DFT results

Formula & Space group & System & Functional & Remark & Result \\
\hline
CaFe6Ge6 & P6/mmm & - & r2SCAN & doubtful: the run may have ended in a false, metastable or unconverged electronic or spin state & density of states within about 0.4 eV of the Fermi energy 0.614 states/eV per atom; largest local spin magnetic moment μ_spin 2.318 μ_B \\
Cu8Au & Immm & - & BEEF-vdW & - & density of states within about 0.4 eV of the Fermi energy 0.283 states/eV per atom \\
Ca1 P4 Ru6 & P-6m2, No. 187 & neutral nitrogen in an interstitial position (N_i), simulation box of 33 atoms & PBEsol & - & density of states within about 0.4 eV of the Fermi energy 0.563 states/eV per atom \\
CuMn5S8 & F-43m & - & HSE06 & - & density of states within about 0.4 eV of the Fermi energy 0.299 states/eV per atom; electron spin polarization in an energy window around EF 98.65 %; largest local spin magnetic moment μ_spin 3.978 μ_B \\